Calculations on Co9 Ti1 V1 W1 (space group R3m) (-1.2% biaxial strain in the (11-20) plane) with PET-OMat-S (machine-learned potential) yield a strain energy of 4.479 meV per atom and a half-trace of the in-plane stress tensor (compression negative) of -5.388 GPa.
Calculations on In3 S4 (space group Fd3̄m) (+2% biaxial strain in the (001) plane, other dimensions held) with SevenNet-0 (machine-learned potential) yield a strain energy of 6.884 meV per atom and a half-trace of the in-plane stress tensor (compression negative) of 2.105 GPa.